Computed values

compound; case; functional; remark; (+1/-1) charge transition level above the VBM of In0.5Ga0.5As [eV]
near-interfacial arsenic vacancy in the Al2O3/In0.5Ga0.5As(110) system; 9.1 Å into the In0.5Ga0.5As from interface 2, the lower (110) face of In0.5Ga0.5As against Al2O3, site bonded to 2 Ga + 2 In; TASK; "one site in one model; the same calculation in HSE06 missed its lab check"; 0.56